DFT results

(2×1) Si(100) with F on every dimer atom, one each, etch step (*Si)2(*SiF)Si• + HBr(g) → (*Si)2(*SiF)SiBr + H(g) (the dangling bond taking Br from HBr), 1.18 nm² surface cell by transition-state theory on HSE06-D3(BJ)//r2SCAN+rVV10 (remark: this method missed its lab check on barriers; semilocal DFT tends to lower or remove radicals' barriers) -> log10 of the rate of crossing the barrier in s⁻¹ (from the gas at 1 Torr, per free site, 25 °C) -1.4, log10 of the rate of crossing the barrier in s⁻¹ (from the gas at 1 Torr, per free site, 250 °C) 1.0, log10 of the rate of crossing the barrier in s⁻¹ (from the gas at 1 Torr, per free site, 600 °C) 2.4, log10 of the rate constant of crossing the barrier in s⁻¹ (from the adsorbed state, 25 °C) 3.1, log10 of the rate constant of crossing the barrier in s⁻¹ (from the adsorbed state, 250 °C) 7.5, log10 of the rate constant of crossing the barrier in s⁻¹ (from the adsorbed state, 600 °C) 9.9
a-SiO2 (4.1 OH/nm²), reaction O-H* + SiHCl3 → O-SiCl3* + H2 (first ligand exchange), 1.45 nm² supercell by transition-state theory on rev-vdW-DF2//r2SCAN+rVV10 (remark: r2SCAN+rVV10 missed its lab check on barriers; one patch of a glass that a learned potential made) -> log10 of the rate of crossing the barrier in s⁻¹ (from the gas at 1 Torr, per free site, 100 °C) -7.8, log10 of the rate of crossing the barrier in s⁻¹ (from the gas at 1 Torr, per free site, 200 °C) -6.1, log10 of the rate of crossing the barrier in s⁻¹ (from the gas at 1 Torr, per free site, 300 °C) -4.9, log10 of the rate of crossing the barrier in s⁻¹ (from the gas at 1 Torr, per free site, 400 °C) -4.1, log10 of the rate constant of crossing the barrier in s⁻¹ (from the adsorbed state, 100 °C) -4.5, log10 of the rate constant of crossing the barrier in s⁻¹ (from the adsorbed state, 200 °C) -1.1